{"compound": "LaO6Pd3", "space_group": "C2/m", "method": "r2SCAN", "magnetic moment [μB per atom]": 0.00}
{"compound": "Br5Fe3O2", "space_group": "C2/m", "method": "r2SCAN+U+rVV10", "volume per atom [Å³/atom]": 27.5}
{"compound": "CaGeP2", "space_group": "I-42d", "method": "HSE06", "computed E_gap [eV]": 1.54}
{"compound": "NdAgAs2", "space_group": "Pnma", "method": "r2SCAN", "remark": "4f moments left out", "magnetic moment [μB per atom]": 0.00}
{"compound": "CoFeLi3O5", "space_group": "P21", "method": "r2SCAN+U", "formation energy from the elements [eV/atom]": -1.71}
{"compound": "TlMo6Se6S2", "space_group": "R-3", "method": "r2SCAN", "volume per atom [Å³/atom]": 21.7}
{"compound": "TaRuB", "space_group": "Pmma", "method": "PBE", "formation energy from the elements [eV/atom]": -0.61}
{"compound": "Al2BeGd2Li", "space_group": "C2/m", "method": "r2SCAN", "bulk modulus K [GPa]": 62}
{"compound": "rocksalt tin monotelluride", "space_group": "Fm-3m", "method": "PBEsol, Reuss's bound at 300 K", "PBEsol Reuss bulk modulus K_R at 300 K [GPa]": 43.9, "observed": "bulk modulus = 43.5 GPa (cubic, 300 K)"}
{"compound": "B2Mo2Si", "space_group": "Cmcm", "method": "r2SCAN", "volume per atom [Å³/atom]": 11.4}
{"compound": "NiSiV", "space_group": "Pnma", "system": "no spin", "method": "r2SCAN", "formation energy from the elements [eV/atom]": -0.60}
{"compound": "Be2CaN2", "space_group": "I4/mcm", "method": "an optimally tuned hybrid", "computed E_gap [eV]": 4.20}
{"compound": "Cs2GaS4Sc", "space_group": "C2", "method": "HSE06", "magnetic moment [μB per atom]": 0.00}
{"compound": "NaMnCl3", "space_group": "R-3", "method": "r2SCAN with spin-orbit coupling in second variation", "r2SCAN m_orb at the site with the largest local moment [Bohr magnetons]": 0.001}
{"compound": "ordered HfI1.5Br1.5", "space_group": "Pmmn", "method": "r2SCAN+D4", "decomposition energy for loss of solid I [eV per I atom]": 1.23}
{"compound": "CoGa8Sc2", "space_group": "P4/mmm", "method": "r2SCAN", "shear elastic modulus [GPa]": 53.9, "Young's modulus E [GPa]": 136}
{"compound": "AgBrHgS", "space_group": "Pmma", "method": "HSE06+D3", "magnetic moment [μB per atom]": 0.00}
{"compound": "CoPt3O6", "space_group": "Cmmm", "method": "r2SCAN+U", "shear elastic modulus [GPa]": 81.5, "Young's modulus E [GPa]": 218}
{"compound": "Cu4Ge2K", "space_group": "R-3m", "method": "r2SCAN+rVV10", "formation energy from the elements [eV/atom]": -0.02}
{"compound": "Hf9Ta3Re2", "space_group": "P63/mmc", "method": "r2SCAN", "D_calc [g/cm³]": 14.49, "decomposition energy (negative if stable) [meV atom⁻¹]": 74, "E_coh [eV/atom]": 6.97, "N(E_F) [per eV per atom]": 0.93}
{"compound": "Ba2BrLiO2", "space_group": "I4/mmm", "method": "r2SCAN+rVV10", "D_calc [g/cm³]": 4.90, "E_coh [eV/atom]": 4.72}
{"compound": "BaAs2O6", "space_group": "P-31m", "method": "r2SCAN+rVV10", "bulk modulus K [GPa]": 124}
{"compound": "Li2Pt3S4", "space_group": "Immm", "method": "HSE06", "computed smallest direct gap [eV]": 1.78}
{"compound": "Pd3Bi2S2", "space_group": "R-3m", "method": "r2SCAN", "magnetic moment [μB per atom]": 0.00}
{"compound": "B4Mg3O9", "space_group": "C2/c", "method": "PBE0", "volume per atom [Å³/atom]": 9.8}
{"compound": "Ba2CoNiO6", "space_group": "P-3m1", "method": "r2SCAN", "magnetic moment [μB per atom]": 0.00}
{"compound": "As4Mn5Se2Sr3", "space_group": "Cm", "method": "r2SCAN+rVV10", "D_calc [g/cm³]": 4.82, "E_coh [eV/atom]": 3.97}
{"compound": "GaNaO6Si2", "space_group": "C2/c", "method": "r2SCAN", "computed E_gap [eV]": 5.32}
{"compound": "CoInO3", "space_group": "Pnma", "method": "PBE", "shear elastic modulus [GPa]": 90, "Young's modulus E [GPa]": 235}
{"compound": "copper iron disulfide", "space_group": "I-42d", "method": "r2SCAN", "maximum atomic magnetic moment μ_max [Bohr magnetons]": 3.36, "spontaneous magnetization [T]": 0.00, "energy advantage of parallel spin alignment over the best alternative arrangement [meV per magnetic atom]": -392, "observed": "ordered moment = 3.85 μB (for Fe)"}
{"compound": "CGdRu3", "space_group": "Pm-3m", "method": "r2SCAN", "shear elastic modulus [GPa]": 130, "Young's modulus E [GPa]": 327}
{"compound": "YFeO3", "space_group": "R3c", "method": "r2SCAN+U", "D_calc [g/cm³]": 5.48, "observed": "YFeO3 (perovskite, Pnma): density = 5.667 g/cm³ (from unit-cell volume)"}